According to PBEsol, Pt2Mo5Ti (P-4m2) (remark: without LO-TO splitting) has a highest phonon wavenumber at q = 0 (without LO–TO splitting) of 336 cm⁻¹. At the HSE12s level, ZrSc2N3 (Immm) (ε_[010] = -0.5%, uniaxial) shows a frequency of the lowest Γ-point optical mode (negative values denote imaginary frequencies) of 222.2 cm⁻¹. At the r2SCAN level, GaCu2LaGe (I4mm) (cell parameters taken from LaRh2GaGe) shows a ρ(300 K) of 16.1 μΩ-cm. At the HSE06 level, L12 Ni3Pt shows a calculated bandgap energy of 0.00 eV. According to PET-OMat-S (machine-learned potential), Co2La2O3S2 (I4/mmm) (remark: not the ground state; without LO-TO splitting) has a highest phonon wavenumber at q = 0 (without LO–TO splitting) of 454 cm⁻¹. According to MACE-MPA-0+D3(BJ) (machine-learned potential), Zn2Cd2MgO5 (Imm2) has a B0 of 114 GPa. At the PET-OMAD-S (machine-learned potential) level, AlGa4TlSb6 (P3m1) (remark: without LO-TO splitting) shows a highest phonon wavenumber at q = 0 (without LO–TO splitting) of 316 cm⁻¹. At the r2SCAN level, PdCoSi4 (R-3m) shows a ρ(300 K) of 12.3 μΩ-cm. At the r2SCAN level, InPtRhHf (I-4m2) shows a phonon-induced electrical resistivity parallel to the basal plane at 300 K of 39.46 μΩ-cm, a ρph(300 K) along c of 20.22 μΩ-cm, an electron-phonon coupling constant λ of 0.133 and an electron MFP at 300 K of 16.58 nm. At the PBEsol level, CdCa4SrSe6 (C2/m) shows a static dielectric constant ε0 of 16.2. According to PBEsol, Ga3Al2As4Sb (R3m) (on the lattice of Ga3Al2P4Sb) has a frequency of the lowest Γ-point optical mode (negative values denote imaginary frequencies) of 30.24 cm⁻¹. According to PBEsol, Cu2CdGeSSe3 (Cm) (at 2 GPa) has a volume of 21.2 Å³/atom.